DFT results

According to r2SCAN, clinopyroxene ZnSiO3 (C2/c) (at 600 K) has a frequency below which heat is carried (50%) of 135 cm-1 and a frequency below which heat is carried (90%) of 744 cm-1.
According to r2SCAN, β-K2SO4-type Ba2SiO4 (300 K) has a frequency below which heat is carried (50%) of 47 cm-1 and a frequency below which heat is carried (90%) of 240 cm-1.
At the r2SCAN level, Ho2SrS4 (Pnma, no. 62) (600 K) shows a frequency below which heat is carried (50%) of 40 cm-1 and a frequency below which heat is carried (90%) of 104 cm-1.
At the r²SCAN+rVV10 level, ZnY2Se4 (Fd-3m, no. 227) (300 K) shows a frequency below which heat is carried (50%) of 33 cm-1 and a frequency below which heat is carried (90%) of 92 cm-1.